First-principles data

Task: estimate the r2SCAN+U result for PbEu₂ (Pnma, No. 62).
Answer: AFM–PM transition temperature TN 120 K, T_MFA 166 K, Curie–Weiss θ -7.3 K and width of the magnon spectrum 20 meV
Experiment gives it a Néel temperature of 42 K (PbCl2 type, upper of two susceptibility peaks, other at 32 K) and a Curie-Weiss temperature of -7 K (PbCl2 type).

Q: What does DFT (r2SCAN) give for AlCoCuO₄ (P4₁22, No. 91)?
A: The mean local plus induced spin moment per Cu atom is 1.74 Bohr magnetons and the mean local plus induced spin moment per Co atom is 2.92 Bohr magnetons.

Task: estimate the r2SCAN with spin–orbit coupling result for CoFe₇ (C2/m, No. 12).
Answer: orbital moment μL of Co for spins parallel to [1 0 0.22] 0.071 Bohr magnetons and orbital moment μL of Co for spins parallel to [0.14 0 1] 0.070 Bohr magnetons

Task: estimate the DFT (r2SCAN) result for AlGa₃N₄ (P-43m, No. 215).
Answer: largest linear electro-optic coefficient 0.17 pm/V, (n³r)_max 2.02 pm/V and largest electro-optic n³r normalised to the permittivity along the field 0.21 pm/V